crystal, system, functional, remark, E_vac − E_VBM [eV]
ordered W0.5Mo0.5S2, two-dimensional crystal, DFT-PBE, -, 5.85
Sn2SO, "sheet, +2% biaxial strain in its plane", HSE06@PBE, doubtful, 5.54
BiSb3Se2Te4, two-dimensional crystal, DFT-HSE06, -, 5.21
BiSbSe3, "two-dimensional crystal, uniaxially strained by -1% along a shortest lattice vector", HSE06@PBE, doubtful, 5.95